Computed values

| Formula | Symmetry | Case | Theory | Remark | Result |
|---|---|---|---|---|---|
| CoPd | P-3m1 | (10-10)-oriented surface, 4.5 Å film | r²SCAN | - | density of states within about 0.2 eV of the Fermi level 0.940 states/eV per atom; spin polarisation near the Fermi level -72.46 %; largest spin moment on one atom 2.117 μB |
| NiAs-type SnCu | - | - | PBEsol | - | density of states within about 0.2 eV of the Fermi level 0.314 states/eV per atom; mean Fermi velocity 11.32 10⁵ m/s |
| MnP-type nickel monosilicide | Pnma | (001)-oriented surface, 5.6 Å film | r2SCAN+rVV10 | - | density of states within about 0.2 eV of the Fermi level 0.630 states/eV per atom |
| rock-salt lanthanum monoarsenide | Fm-3m | (001)-oriented surface, 6.2 Å film | PBE+SOC | - | density of states within about 0.2 eV of the Fermi level 0.054 states/eV per atom |
| Li2MnCoAs2 | P-4m2 | (001)-oriented surface, 6.2 Å film | LDA | doubtful | density of states within about 0.2 eV of the Fermi level 0.695 states/eV per atom; spin polarisation near the Fermi level -46.08 %; largest spin moment on one atom 1.793 μB |
| triiron aluminide | - | thin (110)-oriented layer, about 8 Å thick | PBEsol | - | density of states within about 0.2 eV of the Fermi level 1.016 states/eV per atom; spin polarisation near the Fermi level -47.26 %; largest spin moment on one atom 2.501 μB |
| ordered TiSi0.5Ge0.5 | C2/m | (010)-oriented surface, 7.3 Å film | PBE | - | density of states within about 0.2 eV of the Fermi level 0.792 states/eV per atom |
| chromium disilicide | I4/mmm | (110)-oriented surface, 6.5 Å film | PBEsol | doubtful | density of states within about 0.2 eV of the Fermi level 0.917 states/eV per atom |
| L10 TiGa | P4/mmm | (110)-oriented surface, 21.6 Å film | revPBE | - | density of states within about 0.2 eV of the Fermi level 0.800 states/eV per atom |
| bcc gold | - | - | AM05 | - | density of states within about 0.2 eV of the Fermi level 0.296 states/eV per atom; mean Fermi velocity 13.60 10⁵ m/s |
| Si2CGe | P3m1 | (11-20)-oriented surface, 5.1 Å film | PBE | - | density of states within about 0.2 eV of the Fermi level 0.249 states/eV per atom |
| WCrSi4 | C2/m | (100)-oriented surface, 11.5 Å film | PBE | doubtful | density of states within about 0.2 eV of the Fermi level 0.522 states/eV per atom |
| Ni3Zn2Ga | P4/mmm | - | PBE | - | density of states within about 0.2 eV of the Fermi level 0.519 states/eV per atom |
| CoTi | - | thin (110)-oriented layer, about 12 Å thick, with Ga for the outermost Ti | PBEsol | doubtful | density of states within about 0.2 eV of the Fermi level 0.808 states/eV per atom; spin polarisation near the Fermi level 14.35 % |
| iron platinum | - | thin (110)-oriented layer, about 11 Å thick ({100} on the underlying cubic axes), with Mn for the outermost Fe | PBEsol | - | density of states within about 0.2 eV of the Fermi level 0.818 states/eV per atom; largest spin moment on one atom 3.865 μB |
| ZrTiN | Cmmm | (010)-oriented surface, 3.8 Å film | PBE | - | density of states within about 0.2 eV of the Fermi level 1.031 states/eV per atom |
| hexagonal tungsten monocarbide | P-6m2 | (11-20)-oriented surface, 8.8 Å film | PW91 | - | density of states within about 0.2 eV of the Fermi level 0.397 states/eV per atom |
| ZrTi5N6 | C2/m | (100)-oriented surface, 19.2 Å film | PBEsol | - | density of states within about 0.2 eV of the Fermi level 0.436 states/eV per atom |
| TiVGe2Si2 | F222 | (110)-oriented surface, 6.3 Å film | r²SCAN | - | density of states within about 0.2 eV of the Fermi level 0.552 states/eV per atom |
| W | Im-3m | - | revPBE | - | density of states within about 0.2 eV of the Fermi level 0.443 states/eV per atom; mean Fermi velocity 8.260 10⁵ m/s |
| α-zirconium monosilicide | - | (001)-oriented surface, 10.6 Å film | PBEsol | - | density of states within about 0.2 eV of the Fermi level 0.694 states/eV per atom |
| CoFe | - | thin (010)-oriented layer, about 8 Å thick ({110} on the underlying cubic axes), with Al for the outermost Fe | optB86b-vdW | - | density of states within about 0.2 eV of the Fermi level 0.960 states/eV per atom; spin polarisation near the Fermi level -52.36 %; largest spin moment on one atom 2.265 μB |
| TaSnSe4 | P2/m | - | PBE+D3(BJ) | - | density of states within about 0.2 eV of the Fermi level 0.422 states/eV per atom |
| YGa2 | P6/mmm | (11-20)-oriented surface, 8.5 Å film | PBEsol | - | density of states within about 0.2 eV of the Fermi level 0.786 states/eV per atom |